With r²SCAN+rVV10, we obtain for La₄CoSb₂ (I4/mmm, no. 139) a volume of 30.7 Å^3/atom.
With r²SCAN, we obtain for BaMgAu₄Ga₂ (R-3m, no. 166) a calculated bandgap energy of 0.00 eV.